a mean-field microkinetic model on r2SCAN+rVV10//rev-vdW-DF2 (worse than guessing on published processes) predicts that thermal-mode ALD Mo on Mo(321) (precursor: MoO<sub>2</sub>I<sub>2</sub>, co-reactant: HCOOH) (doses: 10 Pa for 2 s then 100 Pa for 10 s, with 5 s purges) (remark: this model missed its lab check; every site acts as a step edge in the model; saturation is unsure, as dense layers rebuild the surface; no growth of Mo, with solid MoO2 favoured; that may be false, as this functional puts deposition too far uphill; the precursor alone deposits more if its residues can form a compound) has a net Mo GPC at 300 °C of 0.00 atoms/nm².